Formula, System, Theory, Remark, Result
monoclinic ZrO₂, "La_Zr–Y_Zr, charge -1, spin 1/2, about C1 symmetry, nucleus: O with 1 O at 2.14 Å, 3 Zr at 2.21 to 2.25 Å and 1 Y at 2.48 Å, 2.14 Å from the atom with the most spin", DD-PBE0 on HSE06 geometries, this charge is never the stable one, isotropic ¹⁷O hyperfine coupling a -64.1 MHz; axial ¹⁷O hyperfine coupling b (A∥ = a + 2b) -64.6 MHz; quadrupole coupling eQVzz/h of ¹⁷O -6.15 MHz; net spin on the atom (in its Voronoi cell) 0.398 electrons
argutite (GeO₂), "Au_Ge, charge 0, spin 1/2, about C2h symmetry, nucleus: O with 3 Ge at 1.87 to 1.90 Å, 4.47 Å from the atom with the most spin, mean of 4 alike", r²SCAN on HSE06 geometries, in a test radical the isotropic part was over 25% off the all-electron value, isotropic ¹⁷O hyperfine coupling a -3.33 MHz; axial ¹⁷O hyperfine coupling b (A∥ = a + 2b) -1.83 MHz